With DFT (r2SCAN), we obtain for CuY2S3 (space group No. 164) a density of states within about 0.2 eV of the Fermi level of 0.241 states/eV per atom, a Drude plasma energy (mean over directions) of 3.353 eV, a Drude plasma energy (in the basal plane) of 4.039 eV, a Drude plasma energy (along c) of 1.051 eV, a resistivity times mean free path, ρλ (mean over directions) of 26.41 10⁻¹⁶ Ω m² and a resistivity times mean free path, ρλ (in the basal plane) of 18.17 10⁻¹⁶ Ω m². With DFT (PBEsol), we obtain for LiScSnPbO6 (space group R3) (remark: doubtful) a hole mass (harmonic mean over directions) of 2.339 m_e.